Computed values

r2SCANh run on barium cobalt ruthenium hydride (BaCoRuH6) (space group Cc, monoclinic) finished: volume = 11.1 Å³ per atom